Density: calculated and measured

tulameenite (FePt2Cu). Calculations give 15.64 g/cm³ with r²SCAN+rVV10, 15.74 g/cm³ with PBEsol and 15.46 g/cm³ with r2SCAN. In the lab it is 14.9 g/cm³ (tulameenite).

TlClO4 (Pnma). Calculations give 5.04 g/cm³ with r2SCAN. In the lab it is 4.89 g/cm³ (orthorhombic) and 4.959 g/cm³ (rhombic, 298 K).

BaPd5 (P6/mmm). Calculations give 9.58 g/cm³ with r2SCAN, 9.04 g/cm³ with BEEF-vdW, 10.13 g/cm³ with LDA, 9.35 g/cm³ with PBE and 9.91 g/cm³ with PBEsol. Measurements give 9.66 g/cm³ (CaCu5 type, X-ray density, X-ray powder diffraction).

wurtzstannite Cu2ZnSiSe4. Calculations give 5.27 g/cm³ with r2SCAN, 5.1 g/cm³ with PBE, 5.17 g/cm³ with HSE06, 5.42 g/cm³ with HSE06+D3 and 5.38 g/cm³ with PBEsol. In the lab it is 5.25 g/cm³ (orthorhombic wurtz-stannite, calculated from X-ray cell).

rock-salt ZrC (Fm-3m). Calculations give 6.564 g/cm³ with PBE, 6.86 g/cm³ with LDA, 6.737 g/cm³ with PBEsol, 6.59 g/cm³ with r²SCAN+rVV10 and 6.557 g/cm³ with r2SCAN. In the lab it is 6.7 g/cm³ (theoretical density).

matlockite-type BaHCl. Calculations give 4.21 g/cm³ with rev-vdW-DF2, 4.33 g/cm³ with PBEsol, 4.11 g/cm³ with HSE06, 4.12 g/cm³ with r2SCAN and 4.048 g/cm³ with PBE. Measurements give 4.15 g/cm³ (PbFCl type) and 4.08 g/cm³ (PbClF type, 298 K).

HfS2 (P-3m1). Calculations give 5.08 g/cm³ with PBE and 5.7 g/cm³ with r2SCAN. In the lab it is 6.03 g/cm³.

trigonal HoH3. Calculations give 7.53 g/cm³ with r2SCAN. In the lab it is 7.4 g/cm³ (hexagonal).